Computed values

r2SCAN+rVV10 predicts that a surface Hf atom (bonded to 5 O and N, and to N of the adsorbate; 1.2 Å below the adsorbate-free surface's top heavy atom) beside intact adsorbed pyridine on aminated monoclinic HfO2(001) slab with 3.8 NH2 and 3.8 OH per nm², both in bridge sites (surface coverage 0.95 nm⁻²) (remark: the surface is metastable, as it has a lower form) has a minimum bond distance r_min(Hf–O) of 2.00 Å, a longest Hf–O bond length of 2.26 Å, a r(Hf-N) of 2.22 Å and a d(Hf–N_ads) of 2.64 Å.